compound  case  theory  near-Fermi-level density of states (DOS, window half-width ≈ 0.4 eV) [states/eV per atom]
A15 Mo3Pt  W incorporated on the Mo sublattice, 1 out of 24  PBEsol  0.988